First-principles data

beta-Si3N4, (C_Si + C_Si) complex, total magnetic moment 1 μB for q = -1 and 0 μB for q = -2, metastable configuration at q = -2 / HISS (remark: one charge is never the lowest (negative U); this method missed its lab check) / (1-/2-) double acceptor level above the valence band: 5.26 eV / (1-/2-) double acceptor level below the conduction band: 1.36 eV